First-principles data

[r2SCAN+rVV10] hydroxylated alpha-Al2O3 (0001) surface with 15.3 bridging OH groups per square nanometre, reaction O-H* + O-Zr(NMe2)3* → (O)2Zr(NMe2)2* + HNMe2 (later ligand exchange; following O-H* + Zr(NMe2)4 → O-Zr(NMe2)3* + HNMe2; the grafted Zr is bonded to one O and two OH of the surface), in-plane supercell area 1.37 nm² (remark: not checked against measurements): E_rxn to fully separated products = 0.76 eV, best-site reaction energy, products separated = 0.25 eV, energy of reaction to the adsorbed products (desorption not included) = -0.10 eV, desorption energy of the gas-phase product = 0.86 eV
[r2SCAN+rVV10//rev-vdW-DF2] transformation of surface-bound MoO2(NH2)Br2 into surface-bound MoO2(HBr)(NH)Br on the Mo/N-terminated (001) facet of β-phase Mo2N (remark: this method puts whole depositions too far uphill): ΔE_rxn (species adsorbed separately) = 1.73 eV